Task: estimate the HSE06 result for TaNb2SiC4 (P3m1, No. 156) (P3m1 order with 30% unlike pairs) (remark: doubtful: it includes the strain energy of another functional's geometry).
Answer: total energy with respect to the P3m1 configuration with 40% unlike-atom pairs -5.535 meV atom⁻¹

Q: What does PBEsol give for MnGeSe3 (Cmcm, No. 63) (remark: doubtful)?
A: The maximum site-projected spin moment is 3.257 μB.

Q: What does PBEsol give for RbKH2S2O6 (P1, No. 1)?
A: The volume per atom is 14.2 Å3/atom.

Q: What does mTASK give for CaCoOS (Cmc21)?
A: The total magnetic moment per atom is 0.00 μ_B/atom.

Q: What does PBEsol give for intermetallic V15Fe (Cmmm, No. 65)?
A: The volume per atom is 12.7 Å3/atom.

Q: What does HSE06 give for Hf3InC (Cmcm) (remark: doubtful: it includes the strain energy of another functional's geometry)?
A: The enthalpy of formation is -0.64 eV/atom.

Q: What does HSE06+D3(BJ) give for AlGeS3 (P-31m, No. 162)?
A: The calculated VBM–CBM gap is 2.48 eV.

Q: What does r2SCAN give for K2SrPbI6 (potassium strontium lead iodide) (Fm-3m, No. 225)?
A: The calculated VBM–CBM gap is 3.61 eV.

Task: estimate the HISS result for Nb2PdSe4 (niobium palladium selenide) (C2/m, No. 12) (on the lattice of Nb2PdTe4) (remark: doubtful: a control may not isolate what it is meant to, or may not be quite as described).
Answer: mean density of states in a window of roughly ±0.2 eV centred on E_F 0.162 states/eV per atom

Q: What does mBJ give for chalcopyrite zinc silicon phosphide (+1.6% biaxial strain in the (001) plane)?
A: The CBM effective mass is 0.41 mₑ.
Measurements on unstrained ZnSiP2 (I-42d) find an electron mass of 0.4 m_e (single crystal).

Q: What does PBEsol give for Sr3ZrTiRuO9 (Amm2, No. 38)?
A: The enthalpy of formation is -2.82 eV/atom.

Task: estimate the LDA result for RbHf2Cl6 (rubidium hafnium chloride) (P-31m, No. 162).
Answer: minimum optical phonon frequency ω_min at the Γ point (imaginary modes negative) -103.2 cm^-1